Calculated properties

[DFT-r2SCAN] amorphous InGaZnO4 of low density (5.24 g/cm³), Zn atom (bonded to 4 O at 1.95 to 2.10 Å), defect-free, quenched sample 5 (remark: such values missed their lab check; a learned potential made the glass): quadrupole coupling C_Q of ⁶⁷Zn = 17.0 MHz, field-gradient asymmetry η = 0.40